According to HSE06 ΔSCF, a Ge atom (bonded to 3 Ge at 2.51 to 2.61 Å; 0.0 Å from the defect's centre; 0.2 Å into the Ge from the interface) at a Ge dangling bond (backed by three Ge) (charge -1; 0.2 Å into the Ge from the interface) in a stack of HfO2-covered Ge(001) (remark: atoms' shifts narrowly missed their lab check; one small model of the interface) has a Ge 2p core-level binding-energy shift ΔEB from the average peak position inside the pristine germanium of -0.92 eV.

At the HSE06 ΔSCF level, a Ge atom (bonded to 2 Si at 2.39 to 2.69 Å and 2 Ge at 2.45 to 2.52 Å; 2.1 Å from the defect's centre; 6.6 Å into the Si0.5Ge0.5 from the interface) at a Ge vacancy (charge -2; 7.8 Å into the Si0.5Ge0.5 from the interface) in a stack of pseudomorphic Si0.5Ge0.5/Si(001) (remark: atoms' shifts narrowly missed their lab check; one small model of the interface) shows a Ge 2p core-level shift (CLS) referenced to the same atom in the defect-free cell of -0.90 eV.